| Crystal | Case | Method | Remark | Apparent activation energy relative to the separated reactants [eV] |
|---|---|---|---|---|
| non-crystalline SiO₂ with 4.1 surface OH groups per square nanometer | reaction O-H* + GeCl4 → O-GeCl3* + HCl, 1.45 nm² periodic slab model | ωB97M-V//r2SCAN+rVV10 | r2SCAN+rVV10 missed its lab check on barriers; a higher saddle may lie on the way; one patch of a glass that a learned potential made; the slab has a lower form | 0.50 |